DFT results

r2SCAN run on amorphous In-Zn oxide (In:Zn = 1:2), Zn atom (bonded to 5 O; to 4 O without the defect; 3.92 Å from the defect) at an O vacancy (charge 0; the missing O was bonded to 1 In and 3 Zn; nearest metals Zn at 1.7 Å, Zn at 1.8 Å, In at 2.2 Å, Zn at 2.7 Å and In at 3.0 Å) (remark: not checked against measurements; a learned potential made the glass; it may ionize in a larger cell; includes a lasting rearrangement of the glass; with the core hole its sign may differ) finished: initial-state contribution to the Zn 1s binding energy shift from the average over Zn atoms in the defect-free film = -0.46 eV, initial-state Zn 1s core-level binding energy shift relative to the same atom in the defect-free structure = -0.22 eV
r2SCAN run on amorphous ternary oxide containing gallium and zinc in a mole ratio of 1 to 5, Zn atom (neighbours O at 1.96, 2.04, 2.10 and 2.30 Å; H at 1.68 Å; nearest metal Zn at 2.67 Å; 1.68 Å from the defect) at interstitial H (charge -1; as H on metal; nearest metals Zn at 1.7 Å, Zn at 1.8 Å, Zn at 2.8 Å, Zn at 3.3 Å and Zn at 3.4 Å) (remark: not checked against measurements; a learned potential made the glass; usually not the lowest form at this charge; without the cell's charged background, about 0.2 eV higher per unit of positive charge; with the core hole its sign may differ) finished: initial-state contribution to the Zn 1s binding energy shift from the average over Zn atoms in the defect-free film = -0.09 eV, initial-state Zn 1s core-level binding energy shift relative to the same atom in the defect-free structure = -0.13 eV
r2SCAN run on amorphous ternary oxide containing gallium and zinc in a mole ratio of 1 to 1, Zn atom (with a share of the trapped electrons; neighbours O at 1.97, 2.11 and 2.30 Å; nearest metal Ga at 2.44 Å; 2.33 Å from the defect) at interstitial H (charge -1; as a hydroxyl; nearest metals Zn at 2.2 Å, Zn at 2.3 Å, Ga at 2.4 Å, Ga at 2.5 Å and Zn at 2.6 Å) (remark: not checked against measurements; a learned potential made the glass; metals trap two of the electrons; includes a lasting rearrangement of the glass; without the cell's charged background, about 0.2 eV higher per unit of positive charge; with the core hole its sign may differ) finished: initial-state contribution to the Zn 1s binding energy shift from the average over Zn atoms in the defect-free film = 1.07 eV, initial-state Zn 1s core-level binding energy shift relative to the same atom in the defect-free structure = 0.96 eV